{"compound": "15R-SiC", "method": "PBE", "static dielectric constant κ": 11, "lab value": "static permittivity = 9.7 (15R, in the basal plane)"}
{"compound": "rock salt CaSe", "space_group": "Fm-3m, No. 225", "method": "PBEsol", "static dielectric constant κ": 12, "lab value": "static permittivity = 7.8"}
{"compound": "delafossite AuAlO2", "space_group": "R-3m, No. 166", "method": "PBE", "static dielectric constant κ": 13}
{"compound": "trigonal CaH12O6Br2", "space_group": "P321, No. 150", "system": "-0.5% uniaxial strain along [0001]", "method": "PBEsol", "static dielectric constant κ": 8}
{"compound": "hexagonal ordered InGa0.5Al0.5O3", "space_group": "P-6m2, No. 187", "system": "+1% biaxial strain in the (0001) plane, other dimensions held", "method": "PBE", "static dielectric constant κ": 13}